| crystal | symmetry | case | method | remark | result |
|---|---|---|---|---|---|
| Si2CN4 | Aea2, orthorhombic | Pd at the Si position (Pd_Si) | r²SCAN | - | shortest Pd–N bond length, q = -2 2.09 angstrom; displacement of Pd from the lattice site in charge state -2 0.59 angstrom; shortest Pd–N bond length, q = -3 2.10 angstrom; displacement of Pd from the lattice site in charge state -3 0.86 angstrom; shortest Pd–N bond length, q = -4 2.06 angstrom; displacement of Pd from the lattice site in charge state -4 0.65 angstrom |
| clean (-111) facet of m-HfO2 | - | band of the antisymmetric Si-Cl stretch of Cl bonded to Si (one mode per cell) at the reacting site after the step SiCl4 → SiCl3* + Cl*, computational cell 1.3 nm² in area | rev-vdW-DF2 | such values missed their lab check in r2SCAN+rVV10; the product may have lower forms | harmonic frequency 599 1/cm |
| V_Ga close to the coherent Al0.25Ga0.75N/GaN(0001) heterointerface, Al0.25Ga0.75N strained to GaN | - | depth 6.2 Å in GaN, interface 1 = Ga-polar (0001) GaN meeting Al0.25Ga0.75N, 4 N nearest neighbours | TASK | one site in one model; the defect moves or rebonds away from this site; the same calculation in HSE06 missed its lab check | +3/0 CTL relative to the GaN VBM 0.05 eV |
| zinc-blende GaAs | - | O at the As position next to an As vacancy (O_As–V_As), μ_tot(q = +1) = 1 μB, μ_tot(q = 0) = 0 μB, q = +1 in a metastable atomic configuration | HSE | one charge is never the lowest (negative U); such values missed their lab check | E(q = 0, Req of q = +1) − E(q = 0, Req of q = 0) 0.37 eV |